Simulation summary

| Crystal | Symmetry | System | Theory | Result |
|---|---|---|---|---|
| Hg3Mg3Se2Te4 | P3m1 | - | PET-MAD-S 1.6 (machine-learned potential) | wavenumber of the lowest-lying optical phonon at the Brillouin zone centre (negative if imaginary) 15.65 cm^-1 |
| Ba2O6PbZr | Fm-3m | (111) in-plane biaxial strain of +2%, no out-of-plane cell relaxation | PBEsol | wavenumber of the lowest-lying optical phonon at the Brillouin zone centre (negative if imaginary) -97.28 cm^-1; ε_∞ (isotropic average) 5.353; long-wavelength index of refraction (isotropic average) 2.314 |